Crystal; Symmetry; Case; Method; Remark; Result
CsRb5BaBi4Zr4O18; P3m1; -; r²SCAN; -; "shear modulus 37 GPa; Young's modulus 92 GPa"
CoGaAl2O6; R3; -; r²SCAN; -; formation energy -2.5 eV per atom
Al2BiSbO6; P-4, #81; -; r²SCAN; -; magnetic moment 0.0 μB per atom
TiGeBAsO8; P31, #144; -; HSE06; -; calculated band gap 5.4 eV
LiCdGaO3; R-3m; -; r2SCAN+rVV10; -; volume 11 Å³ per atom
InAlF6; R-3; ion: F, by: vacancy, directions: 3; r2SCAN (on a learned potential's structures, which DFT didn't relax again where its forces were small, with any size correction from that potential's own relaxations); -; migration barrier for F by vacancies in all three directions 0.78 eV
Th-Bi compound Th5Bi3; P63/mcm, #193; (11-22)-oriented surface; r2SCAN+rVV10; -; surface energy 1.1 J/m²
magnesium vanadium oxide MgVO2; R-3m, #166; -; r2SCAN+U; -; "density 4.61 g/cm³; energy above competing phases -1 meV/atom"
Ti2Mg5Sr2K2Sb6TeO30; P3, #143; -; r2SCAN+rVV10; -; formation energy -2.4 eV per atom
Nb-Mn-Be compound Nb15Mn16Be; Fm-3m, #225; -; r²SCAN; -; calculated band gap 0.0 eV
rhenium technetium carbide Re3TcC2; P-3m1, #164; -; r²SCAN; -; formation energy -0.1 eV per atom
ordered YTe0.5Se0.5; R3m, #160; -; PBEsol; -; "density 6.26 g/cm³; energy above competing phases 16 meV/atom; states at Fermi level 0.14 per eV per atom"
WScBaKO6; P42/mmc, #131; (001)-oriented surface; r²SCAN; -; surface energy 1.1 J/m²
Hf2Al2Ca3SiO12; I41/acd, #142; (110)-oriented surface; r²SCAN; perhaps lowered by a distortion; surface energy 2.7 J/m²
WFe2MgSr6O14; C2, #5; neutral O monovacancy (V_O); r2SCAN+U; -; change of the net moment by a vacancy 2 μB
Nd-Ni-In compound Nd2NiIn; Cmcm, #63; (111)-oriented surface, without spin polarization; PBEsol; -; surface energy 1.0 J/m²